formula	space group	system	functional	remark	result
one Na atom adsorbed on 2% biaxially tensile-strained free-standing monolayer h-BN with a single B vacancy	-	-	HSE06+rVV10 on r²SCAN+rVV10 geometries	the same calculation in r2SCAN+rVV10 missed its lab check	Eb at the lowest-energy site, relative to the free atom (positive = bound) 3.97 eV; energy of the transition state for crossing the sheet, with the free atom as zero -1.00 eV; energy of the lowest-energy site referenced to the adatom on the pristine sheet -3.83 eV; ETS for penetration vs. adatom on the pristine sheet -0.86 eV
one Pd atom on free-standing pristine monolayer 1H-MoS2, at 4% biaxial tension	-	-	r²SCAN+rVV10	this method missed its lab check	Eb at the lowest-energy site, relative to the free atom (positive = bound) 2.89 eV; energy of the transition state for crossing the sheet, with the free atom as zero 0.23 eV; energy change on moving one Pd atom from the bulk to its most stable site 1.55 eV; energy of the penetration transition state referenced to bulk Pd 4.67 eV
single Sr adatom on a free-standing pristine InSe monolayer	-	-	HSE06+rVV10 on r²SCAN+rVV10 geometries	the same calculation in r2SCAN+rVV10 missed its lab check; may not be converged; a lower state that displaces an atom of the sheet isn't counted	Eb at the lowest-energy site, relative to the free atom (positive = bound) 1.25 eV
single Ta atom on free-standing ML 1H-NbS2 with one empty S column	-	-	rev-vdW-DF2	the same calculation in r2SCAN+rVV10 missed its lab check; includes a lasting relaxation of the sheet	Eb at the lowest-energy site, relative to the free atom (positive = bound) 7.88 eV; energy of the transition state for crossing the sheet, with the free atom as zero -6.22 eV; energy change on moving one Ta atom from the bulk to its most stable site 0.37 eV; energy of the penetration transition state referenced to bulk Ta 2.03 eV; energy of the lowest-energy site referenced to the adatom on the pristine sheet 0.04 eV; ETS for penetration vs. adatom on the pristine sheet 1.70 eV
cubic copper (Cu)	Fm-3m	F_Cu-O_i pair, supercell: 108 sites, separation: 2.48 Å, shared host neighbors: none, Cu neighbors of O: 5	RPBE on rescaled r²SCAN geometries	not checked against measurements; the interaction reaches far, so further shells and periodic images may matter	binding energy of the complex (positive if association is favoured) 0.631 eV
free-standing monolayer 1H-MoS2 at 4% biaxial tension with two S vacancies, one in each face and as close as possible, plus one adsorbed Mo atom	-	-	r²SCAN+rVV10	this method missed its lab check	Eb at the lowest-energy site, relative to the free atom (positive = bound) 4.66 eV; energy of the transition state for crossing the sheet, with the free atom as zero -3.29 eV; energy change on moving one Mo atom from the bulk to its most stable site 1.33 eV; energy of the penetration transition state referenced to bulk Mo 2.70 eV; energy of the lowest-energy site referenced to the adatom on the pristine sheet -2.98 eV; ETS for penetration vs. adatom on the pristine sheet -1.61 eV
single Fe adatom on a free-standing pristine GaSe monolayer	-	-	r²SCAN+rVV10	this method missed its lab check	Eb at the lowest-energy site, relative to the free atom (positive = bound) 2.92 eV; energy of the transition state for crossing the sheet, with the free atom as zero -0.68 eV; energy change on moving one Fe atom from the bulk to its most stable site 1.96 eV; energy of the penetration transition state referenced to bulk Fe 4.20 eV
Sc atom adsorbed on free-standing graphene containing a divacancy with 4 O-for-C substitutions around its edge	-	-	r²SCAN+rVV10	this method missed its lab check	Eb at the lowest-energy site, relative to the free atom (positive = bound) 4.74 eV; energy of the transition state for crossing the sheet, with the free atom as zero -3.48 eV; energy change on moving one Sc atom from the bulk to its most stable site -0.55 eV; energy of the penetration transition state referenced to bulk Sc 0.72 eV; energy of the lowest-energy site referenced to the adatom on the pristine sheet -3.19 eV; ETS for penetration vs. adatom on the pristine sheet -1.92 eV
single Ru atom on freestanding monolayer 1H-WSe2 with one W and three adjacent Se atoms removed from the upper face	-	-	r²SCAN+rVV10	this method missed its lab check	Eb at the lowest-energy site, relative to the free atom (positive = bound) 6.98 eV; energy of the transition state for crossing the sheet, with the free atom as zero -5.93 eV; energy change on moving one Ru atom from the bulk to its most stable site -0.31 eV; energy of the penetration transition state referenced to bulk Ru 0.74 eV; energy of the lowest-energy site referenced to the adatom on the pristine sheet -4.81 eV; ETS for penetration vs. adatom on the pristine sheet -3.76 eV
single Cu atom on freestanding pristine monolayer 1H-MoS2	-	-	HSE06+rVV10 on r²SCAN+rVV10 geometries	the same calculation in r2SCAN+rVV10 missed its lab check	Eb at the lowest-energy site, relative to the free atom (positive = bound) 1.37 eV; energy of the transition state for crossing the sheet, with the free atom as zero 2.72 eV
one Al atom on substrate-free monolayer 1H-MoS2 with one vacant Mo site	-	-	rev-vdW-DF2 on r²SCAN+rVV10 geometries	the same calculation in r2SCAN+rVV10 missed its lab check	Eb at the lowest-energy site, relative to the free atom (positive = bound) 7.20 eV; energy of the lowest-energy site referenced to the adatom on the pristine sheet -5.71 eV
isolated Pt atom on defective free-standing ML GaS (one V_S, upper face)	-	-	r²SCAN+rVV10	this method missed its lab check	Eb at the lowest-energy site, relative to the free atom (positive = bound) 7.37 eV; energy change on moving one Pt atom from the bulk to its most stable site -1.26 eV; energy of the lowest-energy site referenced to the adatom on the pristine sheet -3.76 eV
one Li atom on free-standing graphene with a single C vacancy	-	-	HSE06+rVV10 on r²SCAN+rVV10 geometries	the same calculation in r2SCAN+rVV10 missed its lab check	Eb at the lowest-energy site, relative to the free atom (positive = bound) 2.77 eV; energy of the transition state for crossing the sheet, with the free atom as zero 0.15 eV; energy of the lowest-energy site referenced to the adatom on the pristine sheet -1.45 eV; ETS for penetration vs. adatom on the pristine sheet 1.47 eV
single Nb atom on free-standing monolayer 1H-MoS2 with one S of the top layer substituted by O	-	-	RPBE on r²SCAN+rVV10 geometries	the same calculation in r2SCAN+rVV10 missed its lab check; a lower state that displaces an atom of the sheet isn't counted	Eb at the lowest-energy site, relative to the free atom (positive = bound) 2.64 eV; energy of the lowest-energy site referenced to the adatom on the pristine sheet -0.48 eV
single Au adatom on suspended graphene containing a H-passivated divacancy, one H on each of its 4 edge atoms	-	-	RPBE on r²SCAN+rVV10 geometries	the same calculation in r2SCAN+rVV10 missed its lab check	Eb at the lowest-energy site, relative to the free atom (positive = bound) 0.36 eV; energy of the transition state for crossing the sheet, with the free atom as zero 2.02 eV; energy of the lowest-energy site referenced to the adatom on the pristine sheet -0.57 eV; ETS for penetration vs. adatom on the pristine sheet 1.81 eV
free-standing h-BN monolayer with one six-membered ring removed, plus one Ir adatom	-	-	HSE06+rVV10 on r²SCAN+rVV10 geometries	the same calculation in r2SCAN+rVV10 missed its lab check	Eb at the lowest-energy site, relative to the free atom (positive = bound) 6.93 eV; energy of the lowest-energy site referenced to the adatom on the pristine sheet -6.03 eV
one V atom on a free-standing InSe monolayer missing one Se atom from its upper face	-	-	RPBE on r²SCAN+rVV10 geometries	the same calculation in r2SCAN+rVV10 missed its lab check	Eb at the lowest-energy site, relative to the free atom (positive = bound) 3.48 eV; energy of the transition state for crossing the sheet, with the free atom as zero -1.89 eV; energy of the lowest-energy site referenced to the adatom on the pristine sheet -2.21 eV; ETS for penetration vs. adatom on the pristine sheet -0.62 eV
free-standing defect-free graphene with one Ru adatom, at 2% biaxial tensile strain	-	-	rev-vdW-DF2 on r²SCAN+rVV10 geometries	the same calculation in r2SCAN+rVV10 missed its lab check	Eb at the lowest-energy site, relative to the free atom (positive = bound) 2.07 eV
single Pd atom on free-standing graphene with a V_C monovacancy, 6% biaxial tensile strain	-	-	HSE06+rVV10 on r²SCAN+rVV10 geometries	the same calculation in r2SCAN+rVV10 missed its lab check	Eb at the lowest-energy site, relative to the free atom (positive = bound) 6.15 eV; energy of the transition state for crossing the sheet, with the free atom as zero -4.89 eV; energy of the lowest-energy site referenced to the adatom on the pristine sheet -4.56 eV; ETS for penetration vs. adatom on the pristine sheet -3.31 eV
single Ru adatom on a free-standing pristine GaSe monolayer	-	-	HSE06+rVV10 on r²SCAN+rVV10 geometries	the same calculation in r2SCAN+rVV10 missed its lab check	Eb at the lowest-energy site, relative to the free atom (positive = bound) 4.88 eV; energy of the transition state for crossing the sheet, with the free atom as zero -1.15 eV
one Ir atom on free-standing monolayer 1H-MoS2 with a vacancy of one Mo and all its six S neighbours	-	-	RPBE on r²SCAN+rVV10 geometries	the same calculation in r2SCAN+rVV10 missed its lab check; the empty opening is metastable	Eb at the lowest-energy site, relative to the free atom (positive = bound) 7.55 eV; energy of the lowest-energy site referenced to the adatom on the pristine sheet -5.10 eV
cubic iridium (Ir)	Fm-3m	Ti_Ir-C_i pair, supercell of 108 sites, pair distance 4.31 Å, 1 shared host neighbour, C with 6 neighbouring Ir	r2SCAN	not checked against measurements; the interaction reaches far, so further shells and periodic images may matter	binding energy of the complex (positive if association is favoured) 0.109 eV
single chromium adatom on an unsupported perfect monolayer of h-BN	-	-	RPBE on r²SCAN+rVV10 geometries	the same calculation in r2SCAN+rVV10 missed its lab check	Eb at the lowest-energy site, relative to the free atom (positive = bound) -0.13 eV; energy of the transition state for crossing the sheet, with the free atom as zero 5.78 eV
lone yttrium atom on a free-standing one-layer 1H-WS2 membrane with a top-side S vacancy dimer	-	-	RPBE on r²SCAN+rVV10 geometries	the same calculation in r2SCAN+rVV10 missed its lab check	Eb at the lowest-energy site, relative to the free atom (positive = bound) 4.53 eV; energy of the transition state for crossing the sheet, with the free atom as zero 1.46 eV; energy of the lowest-energy site referenced to the adatom on the pristine sheet -3.30 eV; ETS for penetration vs. adatom on the pristine sheet 2.70 eV
atomic hydrogen (one atom) on free-standing perfect graphene	-	-	RPBE-D3(0) on r²SCAN+rVV10 geometries	barely checked against measurements	binding energy Eb at the lowest-energy site (with respect to the isolated atom, positive for binding) 0.83 eV; energy relative to ½ H2 (at its deepest site) 1.45 eV
single Pd atom on freestanding pristine monolayer 1H-TaS2	-	-	RPBE on rev-vdW-DF2 geometries	the same calculation in r2SCAN+rVV10 missed its lab check	Eb at the lowest-energy site, relative to the free atom (positive = bound) 2.30 eV; energy of the transition state for crossing the sheet, with the free atom as zero 1.13 eV
single Ti adatom on a free-standing pristine GaS monolayer	-	-	HSE06+rVV10 on r²SCAN+rVV10 geometries	the same calculation in r2SCAN+rVV10 missed its lab check; a lower state that displaces an atom of the sheet isn't counted	Eb at the lowest-energy site, relative to the free atom (positive = bound) 1.85 eV
one B atom on ML h-BN (freestanding, no defects)	-	-	RPBE-D3(0) on r²SCAN+rVV10 geometries	barely checked against measurements	binding energy Eb at the lowest-energy site (with respect to the isolated atom, positive for binding) 0.57 eV
lone vanadium atom on a free-standing one-layer 1H-WS2 membrane with a top-side S vacancy dimer	-	-	r²SCAN+rVV10	this method missed its lab check	Eb at the lowest-energy site, relative to the free atom (positive = bound) 4.02 eV; energy of the transition state for crossing the sheet, with the free atom as zero -0.77 eV; energy change on moving one V atom from the bulk to its most stable site 0.89 eV; energy of the penetration transition state referenced to bulk V 4.14 eV; energy of the lowest-energy site referenced to the adatom on the pristine sheet -2.08 eV; ETS for penetration vs. adatom on the pristine sheet 1.17 eV
one Sb atom on free-standing monolayer GaS with one S vacancy in the upper face	-	-	RPBE on r²SCAN+rVV10 geometries	the same calculation in r2SCAN+rVV10 missed its lab check; may not be converged	Eb at the lowest-energy site, relative to the free atom (positive = bound) 1.79 eV; energy of the transition state for crossing the sheet, with the free atom as zero 1.52 eV; energy of the lowest-energy site referenced to the adatom on the pristine sheet -1.89 eV; ETS for penetration vs. adatom on the pristine sheet 1.43 eV
one Ni atom on a free-standing octahedral (1T) TiS2 monolayer missing one S atom from the upper face and a nearest S atom from the lower face	-	-	r²SCAN+rVV10	this method missed its lab check; includes a lasting relaxation of the sheet; the empty opening is metastable	Eb at the lowest-energy site, relative to the free atom (positive = bound) 4.86 eV; energy of the transition state for crossing the sheet, with the free atom as zero -3.11 eV; energy change on moving one Ni atom from the bulk to its most stable site -0.01 eV; energy of the penetration transition state referenced to bulk Ni 1.74 eV; energy of the lowest-energy site referenced to the adatom on the pristine sheet -0.24 eV; ETS for penetration vs. adatom on the pristine sheet 1.52 eV
one Fe atom on free-standing pristine monolayer 1T-ZrS2	-	-	r²SCAN+rVV10	this method missed its lab check	Eb at the lowest-energy site, relative to the free atom (positive = bound) 3.97 eV; energy of the transition state for crossing the sheet, with the free atom as zero -1.16 eV; energy change on moving one Fe atom from the bulk to its most stable site 0.91 eV; energy of the penetration transition state referenced to bulk Fe 3.73 eV